Calculated properties

| crystal | space group | functional | dNN(Ni–Zn) [angstrom] | dNN(Zr–Ni) [angstrom] | dNN(Zr–Zn) [angstrom] |
|---|---|---|---|---|---|
| ZrNiZn2 | F-43m | r2SCAN | 2.67 | 2.67 | 2.67 |